Calculated properties

| formula | symmetry | case | functional | remark | result |
|---|---|---|---|---|---|
| Sr₂SbBr (101) | I4₁/amd | 17.5 Å film | HSE06 | - | calculated minimum direct band gap 1.860 eV |
| Cd₂Hg₂SiGeSe₈ | C2 | - | MACE-MPA-0 (machine-learned potential) | - | Voigt–Reuss–Hill shear modulus 14.25 GPa; E_VRH 36.68 GPa; ω_max(Γ) of the simulation cell 371.8 cm-1; mixing enthalpy with respect to I4̄ CdHgGeSe₄ and I4̄ CdHgSiSe₄ 0.011 meV/atom; Poisson's ratio (Voigt–Reuss–Hill average) 0.287; longitudinal sound velocity v_l (polycrystalline) 2.884 km/s |
| ScRu₂Bi (110) | Fm3̄m | 6.8 Å film | HSE12s+SOC | - | mean density of states in a window of roughly ±0.2 eV centred on E_F 0.522 states/eV per atom |
| Sn₄Te₅ | P3̄m1 | - | r2SCAN+rVV10 | - | mean density of states in a window of roughly ±0.4 eV centred on E_F 0.455 states/eV per atom |
| Ti₂Co₃Sn₂ | R3m | - | PBEsol+DMFT | - | largest persistent d-electron local moment in the paramagnet 0.670 μB; max. instantaneous d moment 1.626 μB |
| SrCa3Cu4 | P3m1 | Ta substituting for Ca (site 3 of 3), 1 in 12 | HSE06 | doubtful | ΔE_sub 3.3 eV |
| Ge₂SbAsF₁₀ | P1 | - | r2SCAN+rVV10 | - | reciprocal of the direction-averaged inverse hole effective mass 3.517 m_e |
| PtNiO2 | R-3m | (11-20) surface, 4.3 Å film | PBEsol | not the ground state | E_vac − E_F 4.9 eV |
| Ge₅Si | P2₁ | - | r2SCAN | - | formation energy 0.2 eV per atom |
| trirutile-type NiTa₂O₆ | - | - | HSE12s | - | net magnetic moment μ 0.2 Bohr magnetons per atom |
| IrGe2 | Fm-3m | neutral Ge vacancy, 24-atom cell | mBEEF | - | mean density of states in a window of roughly ±0.4 eV centred on E_F 0.484 states/eV per atom |
| Ba₂Pd₆GeAs (112̄0) | R3̄m | 6.7 Å film | PBEsol | - | E_vac − E_F 4.0 eV |
| ZnWO₄ | - | thin (001)-oriented layer, about 8 Å thick ({101} on the underlying tetragonal axes), with Se for the outermost O | r2SCAN | - | ionisation energy 6.0 eV |
| SrLaFeSnO₆ | Pc | Mn_Fe defect, 1 in 4 | EV93 | not the ground state; doubtful: the moment doesn't fit the electron count, so bands are partly filled on this k-mesh | net magnetic moment of the simulation cell (spin only) 18.84 μB; highest spin moment of any atom 4.016 μB |
| YNiCuSi₂ | I4̄m2 | neutral Cuᵢ defect, 25-atom cell, from the pure elements | r2SCAN | - | ΔE_f 2.9 eV |
| TiNb2 | I4/mmm | (001) surface, 9.6 Å film | r2SCAN | - | ⟨d_NN⟩ 2.775 Å; slab thickness between the outermost nuclei 7.779 Å; shortest nearest-neighbor distance 2.748 Å |
| wurtz-stannite Ag₂ZnSiS₄ | - | - | r2SCAN | - | conduction-band effective mass 0.23 m_e |
| NbNi2Al | P63/mmc | - | PBEsol | - | V/N 13 Å^3/atom |
| Pt₂Pd₈Bi (100) | C2/m | 6.9 Å film | HSEsol | - | E_vac − E_F 5.3 eV |
| Hf5N4 | I4/m | (100) surface, 3.5 Å film | PET-OMAD-S (machine-learned potential) | - | γ_surf 2.2 J/m^2 |
| Ta₅W₃ | P4/mmm | Sc_Ta defect (site 3 of 3), 1 in 20 | r2SCAN+SOC | - | mean density of states in a window of roughly ±0.4 eV centred on E_F 0.939 states/eV per atom |
| orthorhombic LuFeO₃ (001) | - | 10.1 Å film | r2SCAN | - | highest spin moment of any atom 4.045 μB |
| Ta₂WS₅Se | Cm | - | r2SCAN+rVV10 | - | formation energy -1.1 eV per atom |
| InAsS3 | Pnma | Bi substituting for As, 1 in 8 | r2SCAN+D3(BJ) | - | ΔE_sub -1.0 eV |